{"compound": "β-SrCN2", "space_group": "R-3m", "method": "r2SCAN+rVV10", "density ρ [g/cm^3]": 3.12, "cohesive energy (E_coh) [eV/atom]": 5.82}
{"compound": "KWF7", "space_group": "R3m", "method": "DFT-PBE", "density ρ [g/cm^3]": 2.38, "E_compound − E_competing phases [meV per atom]": -33, "cohesive energy (E_coh) [eV/atom]": 4.69}
{"compound": "Cs4Fe2O5", "space_group": "P321", "method": "r2SCAN+rVV10", "density ρ [g/cm^3]": 5.04, "cohesive energy (E_coh) [eV/atom]": 4.14}
{"compound": "WOsPt", "space_group": "Pnma", "method": "DFT (r2SCAN)", "density ρ [g/cm^3]": 21.17, "E_compound − E_competing phases [meV per atom]": 15, "cohesive energy (E_coh) [eV/atom]": 7.44, "DOS(EF) [per eV per atom]": 0.38}
{"compound": "K2IBr", "space_group": "Fm-3m", "method": "r2SCAN+rVV10", "density ρ [g/cm^3]": 3.44, "E_compound − E_competing phases [meV per atom]": 54, "cohesive energy (E_coh) [eV/atom]": 2.98}
{"compound": "RbMnCl3", "space_group": "P63/mmc", "method": "r2SCAN+U", "density ρ [g/cm^3]": 3.01, "E_compound − E_competing phases [meV per atom]": 5, "experiment": "RbMnCl3 (hexagonal, hexagonal BaTiO3 type, P63/mmc): density = 3.107 g/cm³ (X-ray density)"}
{"compound": "Sr2AlOsO6", "space_group": "Fm-3m", "method": "DFT (r2SCAN)", "density ρ [g/cm^3]": 7.04, "E_compound − E_competing phases [meV per atom]": -53, "cohesive energy (E_coh) [eV/atom]": 5.86}
{"compound": "S3O4Cl6", "space_group": "C2", "method": "r2SCAN+D4", "density ρ [g/cm^3]": 2.17, "E_compound − E_competing phases [meV per atom]": 162}
{"compound": "Mn2Cl5", "space_group": "P2_1", "method": "r2SCAN+U", "density ρ [g/cm^3]": 2.88, "E_compound − E_competing phases [meV per atom]": 27}
{"compound": "Na3Ni4O8", "space_group": "P1", "method": "r2SCAN+U", "density ρ [g/cm^3]": 4.67, "E_compound − E_competing phases [meV per atom]": 7}
{"compound": "CaLu2O4", "space_group": "Cmcm", "method": "DFT (r2SCAN)", "density ρ [g/cm^3]": 8.08, "E_compound − E_competing phases [meV per atom]": 44, "cohesive energy (E_coh) [eV/atom]": 6.79, "experiment": "CaLu2O4 (CaFe2O4 type, Pnma): density = 8.09 g/cm³ (single crystal, X-ray diffraction)"}
{"compound": "GdAgTiO4", "space_group": "Pnma", "method": "r2SCAN+U", "density ρ [g/cm^3]": 5.93, "E_compound − E_competing phases [meV per atom]": 99}
{"compound": "Hf2HgSe", "space_group": "P6_3/mmc", "method": "DFT (r2SCAN)", "density ρ [g/cm^3]": 12.77, "E_compound − E_competing phases [meV per atom]": 117, "cohesive energy (E_coh) [eV/atom]": 4.54, "DOS(EF) [per eV per atom]": 0.61}
{"compound": "Li2MgS2", "space_group": "Pmn2_1", "method": "DFT (r2SCAN)", "density ρ [g/cm^3]": 1.84, "cohesive energy (E_coh) [eV/atom]": 3.71}
{"compound": "Rb2AgIrF6", "space_group": "Fm-3m", "method": "DFT (r2SCAN)", "density ρ [g/cm^3]": 5.81, "cohesive energy (E_coh) [eV/atom]": 3.82}
{"compound": "CaRuRh2Si2", "space_group": "Imma", "method": "DFT (r2SCAN)", "density ρ [g/cm^3]": 7.00, "cohesive energy (E_coh) [eV/atom]": 5.60, "DOS(EF) [per eV per atom]": 0.36}
{"compound": "Ba2ZrTiS6", "space_group": "P6_3mc", "method": "r2SCAN+rVV10", "density ρ [g/cm^3]": 4.18, "E_compound − E_competing phases [meV per atom]": 36, "cohesive energy (E_coh) [eV/atom]": 5.42}
{"compound": "Ti6TlPbN", "space_group": "P3m1", "method": "DFT (LDA)", "density ρ [g/cm^3]": 8.44, "DOS(EF) [per eV per atom]": 1.23}
{"compound": "ZnTe", "space_group": "P6_422", "method": "DFT-PBE", "density ρ [g/cm^3]": 6.02, "E_compound − E_competing phases [meV per atom]": 151, "cohesive energy (E_coh) [eV/atom]": 2.08, "experiment": "ZnTe (ZnS type, F-43m): cohesive energy = 109 kcal/mol (atomization enthalpy at 298 K, thermochemical cycle); ZnTe (zinc blende, F-43m): density = 5.54 g/cm³"}
{"compound": "CsCaSb", "space_group": "P4/nmm", "method": "DFT-PBE", "density ρ [g/cm^3]": 3.69, "E_compound − E_competing phases [meV per atom]": -118, "cohesive energy (E_coh) [eV/atom]": 2.61}
{"compound": "Tl2Cu2PdO4", "space_group": "I4/mmm", "method": "r2SCAN+rVV10", "density ρ [g/cm^3]": 7.71, "cohesive energy (E_coh) [eV/atom]": 3.80, "DOS(EF) [per eV per atom]": 0.392}
{"compound": "BaMo6Se2S6", "space_group": "R-3", "method": "DFT-PBE", "density ρ [g/cm^3]": 5.71, "E_compound − E_competing phases [meV per atom]": 38, "cohesive energy (E_coh) [eV/atom]": 5.07, "DOS(EF) [per eV per atom]": 0.82}
{"compound": "FeHfCl6", "space_group": "P-31c", "method": "r2SCAN+U+rVV10", "density ρ [g/cm^3]": 3.74, "E_compound − E_competing phases [meV per atom]": -13}
{"compound": "Li3Cr2MoO6", "space_group": "C2/m", "method": "DFT (r2SCAN)", "density ρ [g/cm^3]": 4.85, "E_compound − E_competing phases [meV per atom]": 66, "cohesive energy (E_coh) [eV/atom]": 5.12}
{"compound": "PrRu2P2", "space_group": "I4/mmm", "method": "DFT (r2SCAN)", "density ρ [g/cm^3]": 7.79, "E_compound − E_competing phases [meV per atom]": -62, "DOS(EF) [per eV per atom]": 0.39}
{"compound": "BaYCo2O5", "space_group": "P4/mmm", "method": "r2SCAN+U+rVV10", "density ρ [g/cm^3]": 6.28, "DOS(EF) [per eV per atom]": 0.10}
{"compound": "FeTiF6", "space_group": "P-1", "method": "r2SCAN+U", "density ρ [g/cm^3]": 3.36, "E_compound − E_competing phases [meV per atom]": -51}
{"compound": "V5MoSi2", "space_group": "P4_2/mcm", "method": "DFT-PBE", "density ρ [g/cm^3]": 6.35, "E_compound − E_competing phases [meV per atom]": 16, "cohesive energy (E_coh) [eV/atom]": 5.75, "DOS(EF) [per eV per atom]": 1.25}
{"compound": "A15 Zr3Au", "method": "DFT-PBEsol", "density ρ [g/cm^3]": 9.67, "DOS(EF) [per eV per atom]": 1.05}
{"compound": "Rb2InAlH4", "space_group": "Pmma", "method": "DFT (r2SCAN)", "density ρ [g/cm^3]": 2.92, "E_compound − E_competing phases [meV per atom]": 57, "cohesive energy (E_coh) [eV/atom]": 2.35}
{"compound": "CsMoO2F3", "space_group": "Imm2", "method": "r2SCAN+rVV10", "density ρ [g/cm^3]": 4.38, "E_compound − E_competing phases [meV per atom]": 139, "cohesive energy (E_coh) [eV/atom]": 4.76, "experiment": "CsMoO2F3 (phase not stated): density = 4.21 g/cm³ (X-ray density, powder X-ray diffraction)"}
{"compound": "PrYFe4", "space_group": "F-43m", "method": "DFT (r2SCAN)", "density ρ [g/cm^3]": 7.31, "E_compound − E_competing phases [meV per atom]": 148, "DOS(EF) [per eV per atom]": 0.78}